DFT results

- CrPd4PtP (P4/mmm): r2SCAN shear elastic modulus 67.4 GPa, Young modulus 180 GPa, Poisson ratio (ν) 0.34, ρ 11.2 g/cm3, B 184 GPa, elastic anisotropy (universal index) 0.66
- Co2Ga3 (P-3m1): r2SCAN shear elastic modulus 75.6 GPa, Young modulus 192 GPa, Poisson ratio (ν) 0.27, ρ 8.06 g/cm3, B 141 GPa, elastic anisotropy (universal index) 0.40
- NbMoSe4 (P-6m2): r2SCAN+rVV10 shear elastic modulus 28.8 GPa, Young modulus 72.0 GPa, Poisson ratio (ν) 0.25, ρ 6.49 g/cm3, B 38.3 GPa, elastic anisotropy (universal index) 4.5
- PdCu2Au2Zn2 (C2/m): r2SCAN shear elastic modulus 31.7 GPa, Young modulus 88.6 GPa, Poisson ratio (ν) 0.40, ρ 12.5 g/cm3, B 146 GPa, elastic anisotropy (universal index) 2.0
- Pd2AuIn (P4/mmm): r2SCAN shear elastic modulus 56.2 GPa, Young modulus 150 GPa, Poisson ratio (ν) 0.34, ρ 13.1 g/cm3, B 154 GPa, elastic anisotropy (universal index) 0.46
- Zr6CuIn2 (P-62m): r2SCAN shear elastic modulus 52.0 GPa, Young modulus 134 GPa, Poisson ratio (ν) 0.29, ρ 7.09 g/cm3, B 106 GPa, elastic anisotropy (universal index) 0.04
- MgCu2Au2 (C2/m): r2SCAN shear elastic modulus 34.7 GPa, Young modulus 95.4 GPa, Poisson ratio (ν) 0.37, ρ 12 g/cm3, B 125 GPa, elastic anisotropy (universal index) 2.4
- HfCoPtZn (F-43m): r2SCAN shear elastic modulus 62.6 GPa, Young modulus 168 GPa, Poisson ratio (ν) 0.34, ρ 13.7 g/cm3, B 175 GPa, elastic anisotropy (universal index) 1.1
- C3H7FeN2O2S (P-1): r2SCAN+rVV10 shear elastic modulus 4.3 GPa, Young modulus 11.5 GPa, Poisson ratio (ν) 0.33, ρ 1.89 g/cm3, B 11.0 GPa, elastic anisotropy (universal index) 3.2
- Nb2CoZn3 (P63/mmc): r2SCAN shear elastic modulus 92.7 GPa, Young modulus 234 GPa, Poisson ratio (ν) 0.26, ρ 8.52 g/cm3, B 163 GPa, elastic anisotropy (universal index) 0.01
- Ba2FeSbO6 (Fm-3m): r2SCAN+U shear elastic modulus 93.2 GPa, Young modulus 233 GPa, Poisson ratio (ν) 0.25, ρ 6.82 g/cm3, B 157 GPa, elastic anisotropy (universal index) 0.32
- CaZnAl (Pnma): r2SCAN shear elastic modulus 35.4 GPa, Young modulus 86.8 GPa, Poisson ratio (ν) 0.23, ρ 3.42 g/cm3, B 52.7 GPa, elastic anisotropy (universal index) 0.50
- LaAl (Cmcm): r2SCAN shear elastic modulus 35.7 GPa, Young modulus 87.9 GPa, Poisson ratio (ν) 0.23, ρ 5.18 g/cm3, B 54.3 GPa, elastic anisotropy (universal index) 0.15 [experiment: density 5.145 g/cm³ (X-ray density)]
- Sr2CrPt3As4 (P-4m2): r2SCAN shear elastic modulus 39.4 GPa, Young modulus 105 GPa, Poisson ratio (ν) 0.33, ρ 9.21 g/cm3, B 100 GPa, elastic anisotropy (universal index) 0.10
- SrYRh4 (F-43m): r2SCAN shear elastic modulus 52.4 GPa, Young modulus 140 GPa, Poisson ratio (ν) 0.34, ρ 8.95 g/cm3, B 142 GPa, elastic anisotropy (universal index) 0.19
- PdAgSn4 (P4/mmm): r2SCAN shear elastic modulus 11.8 GPa, Young modulus 33.6 GPa, Poisson ratio (ν) 0.42, ρ 7.92 g/cm3, B 73.1 GPa, elastic anisotropy (universal index) 0.23
- Ti2Rh9Pd (P4/mmm): r2SCAN shear elastic modulus 130 GPa, Young modulus 333 GPa, Poisson ratio (ν) 0.28, ρ 11.2 g/cm3, B 252 GPa, elastic anisotropy (universal index) 0.55
- LaIr6Ge3Si (P-6m2): r2SCAN shear elastic modulus 106 GPa, Young modulus 277 GPa, Poisson ratio (ν) 0.30, ρ 14.8 g/cm3, B 232 GPa, elastic anisotropy (universal index) 0.02
- ZrAuZn (P63/mmc): r2SCAN shear elastic modulus 50.7 GPa, Young modulus 135 GPa, Poisson ratio (ν) 0.33, ρ 11.2 g/cm3, B 130 GPa, elastic anisotropy (universal index) 1.0
- BaSrZn (P4/mmm): r2SCAN shear elastic modulus 11.3 GPa, Young modulus 27.8 GPa, Poisson ratio (ν) 0.23, ρ 3.95 g/cm3, B 16.8 GPa, elastic anisotropy (universal index) 0.09
- ErTaO4 (P2/c): r2SCAN shear elastic modulus 78.6 GPa, Young modulus 203 GPa, Poisson ratio (ν) 0.29, ρ 9.53 g/cm3, B 155 GPa, elastic anisotropy (universal index) 0.41
- Y5SnTe4 (I4/m): r2SCAN+rVV10 shear elastic modulus 34.2 GPa, Young modulus 87.4 GPa, Poisson ratio (ν) 0.28, ρ 6.10 g/cm3, B 65.1 GPa, elastic anisotropy (universal index) 2.3
- langasite-type Sr3Al3NbSi2O14: r2SCAN shear elastic modulus 56.2 GPa, Young modulus 143 GPa, Poisson ratio (ν) 0.28, ρ 4.05 g/cm3, B 106 GPa, elastic anisotropy (universal index) 0.13
- Ni5ZnSe (P4/mmm): r2SCAN shear elastic modulus 69.3 GPa, Young modulus 183 GPa, Poisson ratio (ν) 0.32, ρ 8.64 g/cm3, B 173 GPa, elastic anisotropy (universal index) 0.89
- C2H2Cl2Cu2N3 (Pnna): r2SCAN+rVV10 shear elastic modulus 7.6 GPa, Young modulus 21.1 GPa, Poisson ratio (ν) 0.40, ρ 3.12 g/cm3, B 34.4 GPa, elastic anisotropy (universal index) 4.2
- BaTl4 (C2/m): r2SCAN shear elastic modulus 11.0 GPa, Young modulus 29.6 GPa, Poisson ratio (ν) 0.34, ρ 9.81 g/cm3, B 31.4 GPa, elastic anisotropy (universal index) 0.60
- SrMnC (P4/nmm): r2SCAN+rVV10 shear elastic modulus 35.2 GPa, Young modulus 90.3 GPa, Poisson ratio (ν) 0.28, ρ 4.70 g/cm3, B 65.5 GPa, elastic anisotropy (universal index) 5.4
- Na3Sb3O6(AsO4)2 (P21/c): r2SCAN shear elastic modulus 57.9 GPa, Young modulus 144 GPa, Poisson ratio (ν) 0.24, ρ 4.76 g/cm3, B 92.2 GPa, elastic anisotropy (universal index) 0.96
- TaW3 (Immm): r2SCAN shear elastic modulus 131 GPa, Young modulus 342 GPa, Poisson ratio (ν) 0.30, ρ 18.6 g/cm3, B 290 GPa, elastic anisotropy (universal index) 0.08
- Hf2SeS2 (Immm): r2SCAN shear elastic modulus 54.8 GPa, Young modulus 136 GPa, Poisson ratio (ν) 0.24, ρ 7.99 g/cm3, B 84.8 GPa, elastic anisotropy (universal index) 1.4
- BaRh(BO3)2 (R-3): r2SCAN shear elastic modulus 39.3 GPa, Young modulus 106 GPa, Poisson ratio (ν) 0.34, ρ 4.79 g/cm3, B 106 GPa, elastic anisotropy (universal index) 3.0
- SrGa12O19 (P63/mmc): r2SCAN shear elastic modulus 85.2 GPa, Young modulus 224 GPa, Poisson ratio (ν) 0.31, ρ 6.15 g/cm3, B 195 GPa, elastic anisotropy (universal index) 0.19